InTlSr2I6 in R3, point defect I_i[0], 30-atom cell; DFT-r2SCAN; total spin magnetic moment of the cell 0.996 μB; highest spin moment of any atom 0.298 μB
La2Pt4Ga3Al in P-4m2, Ba substituting for La, 1 in 8; DFT-HSE06; density of electronic states g(E) within roughly 0.4 eV on either side of the Fermi level 0.577 states/eV per atom
Pd8Cu3 in C2/m, (100) surface, 8.3 Å film; OFR2; calculated E_g 0.0 eV
MgWRh2 in P4/mmm, (110) surface, 4.0 Å film; HISS; density of electronic states g(E) within roughly 0.2 eV on either side of the Fermi level 0.628 states/eV per atom
Zn4CdSSe4 (100) surface in I-4m2, 4.0 Å film; DFT (LDA); IP 5.7 eV
ZnRh2Hf in Fm-3m, point defect H_i[0], 32-atom cell; GAM; density of electronic states g(E) within roughly 0.4 eV on either side of the Fermi level 0.341 states/eV per atom
Al4Mn3 in I4/mmm, point defect V_Al[0] (next to 8 Al and 6 Mn), 35-atom cell; DFT-r2SCAN; density of electronic states g(E) within roughly 0.4 eV on either side of the Fermi level 0.726 states/eV per atom; spin polarisation of the electronic states near the Fermi level -10.37 %; total spin magnetic moment of the cell 36.95 μB; highest spin moment of any atom 2.956 μB
Nb2Y2C3 in C2/m; MACE-MPA-0 (machine-learned potential); lowest ω_opt(Γ) (< 0 if imaginary) 126.1 cm⁻¹
PtS2, sheet; DFT-r2SCAN; IP 6.6 eV
NbTiSi (10-10) surface in P-62m, 11.7 Å film; HISS+SOC; density of electronic states g(E) within roughly 0.2 eV on either side of the Fermi level 0.506 states/eV per atom
SnAg2Mg in P4/mmm; HSE12s; density of electronic states g(E) within roughly 0.4 eV on either side of the Fermi level 0.254 states/eV per atom
GaLa2Te in R-3m; MACE-MPA-0 (machine-learned potential); formation energy -1.0 eV atom⁻¹
Np2Rh2In in P4/mbm, (100) surface, 11.2 Å film; DFT (LDA); magnetization M 1.4 μB per atom
PbHfS2Te2, freestanding sheet; DFT-PBEsol; density of electronic states g(E) within roughly 0.4 eV on either side of the Fermi level 0.479 states/eV per atom
Pt3CaP in C2/m, point defect V_Ca[0], 30-atom cell; DFT-r2SCAN; density of electronic states g(E) within roughly 0.4 eV on either side of the Fermi level 0.374 states/eV per atom
MgYAg6 in C2/m, Pb substituting for Ag (next to 8 Ag, 3 Mg and 1 Y), 16.7% Pb; DFT (LDA); density of electronic states g(E) within roughly 0.4 eV on either side of the Fermi level 0.351 states/eV per atom
Au8Sb (110) surface in I4/mmm, 12.6 Å film; DFT-HSE06; calculated E_g 0.0 eV
PdFe3Mn2 (010) surface in C2/m, 7.0 Å film; MACE-MPA-0 (machine-learned potential); E_surf 2.1 J/m^2
AlAg4Au in Cmmm, point defect Au_Al[0], 36-atom cell; DFT-HSE06; density of electronic states g(E) within roughly 0.4 eV on either side of the Fermi level 0.251 states/eV per atom
Ti2V2O7 in C2/m; DFT-PBEsol; magnetization M 0.4 μB per atom
Cr4GeC2As in P-6m2, point defect N_C, 1 in 8; PBEsol+DMFT; largest lasting magnetic moment of any d shell in the paramagnetic regime 0.635 μB; largest instantaneous d-shell moment m_inst 2.048 μB
PdZrSi in Pnma, point defect Sc_Zr, 1 in 8; mBEEF (remark: doubtful: it includes the strain energy of another functional's geometry); energy of substitution 0.2 eV
Al2AsSb in Pmc21, (010) surface, 14.4 Å film; HLE16; calculated direct band gap 1.246 eV
SnAlZn2Ba (100) surface in I4mm, 9.2 Å film; r²SCAN+D3(BJ)+SOC; E_surf 0.9 J/m^2